Simulation summary

Pd8Si (C2/m) by r²SCAN (remark: the magnetic order is undecided) → total magnetic moment per atom 0.08 μB per atom